Computed values

RPBE on rescaled r²SCAN geometries gives (111) cleavage through a layer of substitutional S on Si sites in cobalt disilicide (CoSi<sub>2</sub>) (space group Fm-3m, No. 225) (fluorite-type structure, 2.05 S per nm² (1 per 4 primitive surface cells), charge-neutral cell, cleaved between atomic planes 1.53 Å apart, Si-terminated on both sides) (remark: not checked against measurements) a change in the work of rigid separation from the pure host value, per sulfur atom of -1.80 eV, a σ<sub>max</sub> of the rigid traction–separation curve (estimated at the r²SCAN peak position) of 21.7 GPa and a peak traction change Δσ<sub>max</sub>/σ<sub>max</sub>,0 relative to the pure crystal (estimated at the r²SCAN peak opening) of -13.7 %.